Calculated properties

When a hydroxyl's O at interstitial H (charge +1) in amorphous oxide of In and Ga in the atomic ratio 3:1 is calculated with LAK ΔSCF on r2SCAN geometries (remark: a learned potential made the glass; some sites aren't minima in HSE06; some sites include a lasting rearrangement of the glass), the intersite spread in the chemical shift of the O 1s photoelectron binding energy (1σ, 33 sites) is 0.38 eV. When a hydroxyl's O at interstitial H (charge +1) in amorphous In-Ga-Zn-O (In:Ga:Zn = 2:3:1) is calculated with HSE06 ΔSCF on r2SCAN geometries (remark: a learned potential made the glass; some sites aren't minima in HSE06; some sites include a lasting rearrangement of the glass), the intersite spread in the chemical shift of the O 1s photoelectron binding energy (1σ, 34 sites) is 0.36 eV.